formula  space group  system  theory  remark  result
Ag1 Cl5 Na4(112̄0)  R3̄m, No. 166  7.9 Å film  HSE12  -  calculated minimum direct band gap 4.789 eV
Ba7 Bi2 La1 Se4  P1, No. 1  far pair  HISS  doubtful: it includes the strain energy of another functional's geometry  pair binding energy (negative = bound) -0.117 eV
Fe2Ni  Pnma  -  EAM (force field)  doubtful: it relaxed to a cell whose proportions differ from the given one's by over 8%  lowest optical-branch frequency at the BZ center (negative for an imaginary mode) 116.8 cm-1
ordered AlP₀.₅As₀.₅  P1, No. 1  Sb substitutional on As (site 4 of 4), 1 in 8  DFT (PBEsol)  doubtful: it relaxed to a cell whose proportions differ from the given one's by over 8%  ΔE_sub 1.06 eV
tetragonal Ta₅Si₃  -  Pb substitutional on Si (9-fold site), 16.7% Pb  r2SCAN meta-GGA  -  unit-cell edge length a 6.646 Å; lattice constant c 12.02 Å; avg. dopant–NN distance (9 neighbors) 2.754 Å; lattice volume change on a per-atom basis 5.080 %
Cl4 O1 Re1  I4, No. 79  neutral missing Cl atom, 30-atom cell, from the pure elements  r²SCAN+rVV10  -  formation enthalpy 1.98 eV
Co1 Mo1 Nb2  Fm3̄m, No. 225  Ti substitutional on Nb, 1 in 16  PET-OMat-S (machine-learned potential)  -  ΔE_sub -0.55 eV
Hf2 Pt9 Sc1  P4/mmm, No. 123  neutral missing Hf atom, 24-atom cell, from the pure elements  DFT (PBEsol)  -  formation enthalpy 5.61 eV